Computed values

Calculations on C2H2 adsorbed on α-cristobalite SiO2(101) with 2.4 OSiMe3 and 2.4 OH per nm² (coverage 0.61 per nm², intact) with RPBE-D3//r2SCAN+rVV10 (remark: not checked against measurements; one of several forms of this termination; at best metastable, as a reacted form is lower in r2SCAN+rVV10) yield a ΔE_ads (negative means binding) of -0.30 eV. Calculations on the reaction [C5H7O2]* + HfCp2Me2 → Me* + [C5H7O2]Hf(C5H5)2Me* (HfCp2Me2 = bis(cyclopentadienyl)dimethylhafnium) at a full inhibitor layer of acetylacetone (enol) (bound by Hacac + OH* → C5H7O2* + H2O; 3.3 per nm²), less one molecule per cell, on amorphous HfO2 with 6.7 OH per nm² (1.19 nm² cell) with ωB97M-V//r2SCAN+rVV10 (remark: not checked against measurements; a product has no bond to the surface, and might desorb; one patch of a glass that a learned potential made) yield a final-state energy with products adsorbed, relative to reactants at infinite separation of -0.04 eV. With DFT (PBEsol), we obtain for La-doped monoclinic ZrO2 (P21/c) with La on 12.5% of cation sites and charge-compensating vacancies on 3.12% of O sites (zero pressure, one Zr28La4O62 SQS) (remark: not checked against measurements) an ε_∞ (mean) of 5.19. With LAK + defect scattering theory, we obtain for Ga on Si's site in TiSi2 (Fddd) (with a the shortest axis and c the longest) (remark: not checked against measurements) a Tr(Δρ_0)/(3c) (c → 0) of 2.37 μΩ cm per at.%. Calculations on NH2NH adsorbed on the Ir(111) surface precovered with 7.8 × 10^14 F atoms/cm² (periodic surface cell of 1.03 square nanometres) with rev-vdW-DF2 (remark: this method missed its lab check on clean surfaces) yield a formation energy relative to NH3(g) and H2(g) of -0.86 eV and a change in adsorption energy relative to the clean surface (positive = weaker binding) of -1.21 eV. With rev-vdW-DF2, we obtain for the elementary step *RuCl4 + *SiH3 → *RuCl3 + *SiH3Cl on the Ru–Si-terminated RuSi(110) surface (CsCl structure) (remark: the saddle is only one stage's, and another may be higher; DFT didn't follow the whole path) a breaking Ru-Cl bond distance at the TS of 3.33 Å, a length of the forming Cl-Si bond in the transition state of 2.11 Å, a rigid-slab imaginary frequency at the first-order saddle point, given as a positive number of 69 1/cm, a net Bader charge of the adsorbate at the transition state of -0.83 e and a ZPE difference between transition state and initial state of -0.02 eV. With r2SCAN+rVV10 with spin–orbit coupling, we obtain for Ti_ad on free-standing ML 2H-MoSe2 (remark: such values missed their lab check) a (+2/+1) CTL above the VBM of -0.11 eV, a (+2/+1) CTL below the CBM of 1.58 eV, a vacuum-aligned ε(+2/+1) of -5.59 eV, a (+1/0) CTL above the VBM of -0.08 eV, a (+1/0) CTL below the CBM of 1.54 eV and a vacuum-aligned ε(+1/0) of -5.56 eV. Calculations on interstitial Ta in beta-Si3N4 (P63/m) (charge +3, spin 1, about S6 symmetry, nucleus: N with 3 Si at 1.69 to 1.74 Å, 4.47 Å from the atom with the most spin, mean of 6 alike) with PBEsol on HSE06 geometries yield an isotropic part of the nitrogen-14 hyperfine tensor of 0.66 MHz, a ¹⁴N anisotropic hyperfine constant b (A∥ = a + 2b) of 0.17 MHz, a quadrupolar coupling constant C_Q for nitrogen-14 of -2.22 MHz and a spin-up minus spin-down electron count in the atom's Voronoi cell of 0.004 electrons. Calculations on polar orthorhombic (Pca21) Hf0.5Zr0.5O2 with La on 6.25% of the cation sites and Ta on 6.25% of the cation sites ((001) film, 0% biaxial strain, one Hf14Zr14La2Ta2O64 SQS) with r2SCAN+rVV10 yield a mean Born dynamical charge of La of 4.34 e, a mean Born dynamical charge of Hf of 5.26 e, a mean Born dynamical charge of Zr of 5.35 e, a mean Born dynamical charge of Ta of 6.24 e and a mean Born dynamical charge of O of -2.65 e. Calculations on the gas-phase dissociation WOCl4(OH2) → WOCl4 + H2O with PBE0-D3(BJ)//ωB97X-D3(BJ) (remark: not checked against measurements) yield a bond dissociation energy (BDE) at 0 K of 0.57 eV. With HSE06 + Boltzmann transport with a constant mean free path, we obtain for KZrS2 (R-3m, No. 166) (r2SCAN-relaxed structure) (remark: not checked against measurements; the lattice has imaginary phonons at 295 K in one or more functionals) an orbital contribution to the transverse MR ratio (3-axis avg., B·λ = 100 T·nm) of 0.26 %, an orbital contribution to the transverse MR ratio (3-axis avg., B·λ = 1000 T·nm) of 19 %, a longitudinal orbital magnetoresistance Δρ/ρ at Bℓ = 100 T nm, averaged over three axes of 0.076 % and a longitudinal orbital magnetoresistance Δρ/ρ at Bℓ = 1000 T nm, averaged over three axes of 6.0 %. Calculations on an O atom (bonded to 3 Ga; 3.93 Å from the defect) at an O vacancy (charge +2; the missing O was bonded to 1 Ga and 2 Zn; nearest metals Zn at 2.2 Å, Ga at 2.3 Å, Zn at 2.5 Å, Zn at 3.1 Å and Ga at 3.7 Å) in InGaZnO4 (amorphous, low density, 5.53 g/cm³) with r2SCAN meta-GGA (remark: such values missed their lab check; a learned potential made the glass) yield a ¹⁷O quadrupolar coupling constant C_Q of 4.63 MHz and an EFG asymmetry parameter η of 0.55. Calculations on the reaction Rh(C2H4)(Cp)* → Rh(C2H4)* + (Cp)* on Rh(211) with harmonic transition-state theory on optB88-vdW//rev-vdW-DF2 (remark: the same calculation in rev-vdW-DF2 missed its lab check on barriers; no saddle, as the path falls straight to the products) yield a 200 °C forward rate constant, log10(k/s⁻¹) of 12.5, a 300 °C forward rate constant, log10(k/s⁻¹) of 12.6, a 400 °C forward rate constant, log10(k/s⁻¹) of 12.6 and a log10 of the reverse rate constant in s⁻¹ at 300 °C, per site at unit coverages of 6.3. Calculations on gaseous SiMe2F (name: fluorodimethylsilicon) with PBE0-D3(BJ)//ωB97X-D3(BJ) (remark: not checked against measurements) yield a vertical ionization potential of 8.00 eV, an adiabatic IP of 6.80 eV, a vertical electron affinity (VEA) of 0.42 eV and a vertical detachment energy (VDE) of the anion of 1.58 eV. With r2SCAN meta-GGA, we obtain for a Zn atom (bonded to 4 O; 3.14 Å from the defect) at interstitial H (charge -1; as a hydroxyl; nearest metals In at 2.6 Å, In at 2.6 Å, In at 2.8 Å, Zn at 3.1 Å and In at 3.2 Å) in amorphous phase of In-Ga-Zn-O with 2:2:1 cation stoichiometry (remark: not checked against measurements; a learned potential made the glass; metals trap two of the electrons, and in HSE06 such forms are almost never as stable as charge +1; includes a lasting rearrangement of the glass; without the cell's charged background, about 0.2 eV higher per unit of positive charge; with the core hole its sign may differ) an initial-state chemical shift of the Zn 1s binding energy from its mean in the defect-free film of 0.28 eV and a defect-induced initial-state shift in the Zn 1s binding energy of the same atom of 0.07 eV. With HSE06 on r2SCAN geometries, we obtain for an O atom (neighbours In at 2.03 Å (which has 4 O), In at 2.08 Å (6 O), In at 2.09 Å (5 O); 2.72 Å from the defect) at an O vacancy holding one H (charge +1; as H on metal; the missing O was bonded to 4 In; nearest metals In at 2.0 Å, In at 2.1 Å, In at 2.4 Å, In at 2.4 Å and In at 3.7 Å) in amorphous In2O3 (a-In2O3) (remark: such values missed their lab check; a learned potential made the glass) a ¹⁷O quadrupolar coupling constant C_Q of 5.15 MHz and an EFG asymmetry parameter η of 0.57. Calculations on an O vacancy in amorphous In-Ga-Zn oxide (In:Ga:Zn = 4:2:3) (168-atom sample no. 3) with HSE06 + transition-state theory with r2SCAN prefactors (remark: a learned potential made the glass; not checked against measurements; corrected for the glass's own relaxation) yield an activation energy of diffusion for the defect in the +2 charge state, 100–400 °C of 1.65 eV and a log10 of the diffusion prefactor in cm²/s (charge +2, 100 to 400 °C) of -0.5. Calculations on MeNH2 adsorbed on bare Cu(111) (molecularly adsorbed at 1.14 per nm²) with RPA@PBEsol//r2SCAN+rVV10 (remark: this method missed its lab check) yield a ΔE_ads (negative means binding) of -0.73 eV. Calculations on zb-GaN:La with La on 33.3% of cation sites (zero pressure, one Ga32La16N48 SQS) with r2SCAN+rVV10 (remark: the same calculation in HSE06 missed its lab check) yield a calculated band gap (counting any defect levels) of 1.73 eV. With rev-vdW-DF2//r2SCAN+rVV10, we obtain for the reaction C6H13S* + H2O → HexSH + OH* at a full inhibitor layer of hexanethiol (bound by HexSH → C6H13S* + ½ H2; 6.1 per nm²) on bare (110) face of tungsten (1.48 nm² periodic slab model) (remark: r2SCAN+rVV10 missed its lab check on layers' densities and losses; the reference surface relaxed to a lower form) a final-state energy with products adsorbed, relative to reactants at infinite separation of 0.49 eV, an overall reaction energy, separated reactants to separated products of 2.12 eV and a product desorption energy of 1.64 eV. Calculations on Sn-doped polar orthorhombic ZrO2 (Pca2₁) with Sn on 18.8% of cation sites (fully relaxed, one Zr26Sn6O64 special quasirandom structure (SQS), single-domain, x_1 along the long axis and x_3 along P, with P referenced to fluorite) with DFT-LDA (remark: not checked against measurements) yield an elastic modulus C11 of 301 GPa, an elastic modulus C22 of 372 GPa, an elastic modulus C33 of 348 GPa, an elastic modulus C23 of 115 GPa, an elastic modulus C13 of 72 GPa and an elastic modulus C12 of 122 GPa. With r2SCAN-D4/SMD//B3LYP-D4, we obtain for the Si-N hydrolysis reaction, assisted by H2PO4⁻, in aqueous etching of silicon nitride (modeled as a Si(NH2)3-NH2 cluster) (associative attack at 1 molar etchant, with 3 more water molecules included explicitly) (remark: this method missed its lab check) a Gibbs energy of the seventh transition state relative to the separated reactants (Si-N breaks, 25 °C) of -29.0 kJ/mol and a G(product complex) − G(separated reactants) at 25 °C of -92.5 kJ mol⁻¹. With B2GP-PLYP-D3(BJ)//ωB97X-D3(BJ), we obtain for the gas-phase electron-impact dissociative ionization TeHF + e⁻ → F⁺ + TeH + 2e⁻ (remark: not checked against measurements) a thermochemical threshold at 0 K of 20.68 eV. Calculations on the reaction Mo(NH)Cl2* → MoCl2* + NH* on Mo/N-terminated β-Mo2N(001) with r2SCAN+rVV10//rev-vdW-DF2 (remark: the same calculation in rev-vdW-DF2 missed its lab check) yield an activation energy (E_a) relative to the adsorbed reactant state of 1.04 eV.